Calculations on Pd3Zn2Al [P-3m1] with r²SCAN yield a Bader partial charge averaged over Pd sites of -0.92 e, a Bader partial charge averaged over Zn sites of 0.47 e and a Bader partial charge averaged over Al sites of 1.81 e. Calculations on tetragonal Ir5Ru4 [No. 139] with r²SCAN yield a plasma frequency ωp of 7.79 eV, a Fermi-surface rms average of vF of 6.21 ×10⁵ m/s, a ρ0λ product of 5.51 ×10⁻¹⁶ Ω m², a minimum plasma frequency of 7.58 eV, a largest principal plasma frequency of 8.19 eV and a product of resistivity and electron mean free path along the most favourable axis of 4.99 ×10⁻¹⁶ Ω m². Calculations on tetragonal La2Ru [No. 136] with r²SCAN yield a ρλ figure of merit along the worst transport axis of 53.7 ×10⁻¹⁶ Ω m². With r2SCAN+U, we obtain for FeAl2TeO8 [Cmmm] a paramagnetic Curie–Weiss temperature of -23 K. With r2SCAN+rVV10, we obtain for orthorhombic Ga2GeS6Sn [No. 43] a mh* along a of 0.84 m₀, a hole effective mass along [001] of 4.0 m₀ and a hole effective mass along [010] of 6.0 m₀. Calculations on monoclinic IrPt2Zn6 [No. 12] with r²SCAN yield an elastic stiffness constant C11 of 234 GPa, an elastic stiffness constant C12 of 143 GPa, an elastic stiffness constant C13 of 93.0 GPa, an elastic stiffness constant C22 of 224 GPa, an elastic stiffness constant C23 of 107 GPa and an elastic stiffness constant C33 of 213 GPa. Calculations on Zn2In2Se5 [R3m] with r2SCAN+rVV10 yield an energy above the hull (EAH) of 72 meV/atom, a crystal binding energy relative to isolated atoms of 3.15 eV/atom and a mass per unit volume of 5.55 g/cm3. With r²SCAN, we obtain for Ca12Cu6Ga [Im-3] a perceptual lightness L* of 83, an a* coordinate in CIELAB color space of -5, a b* of 9 and a metric chroma C*ab of 11.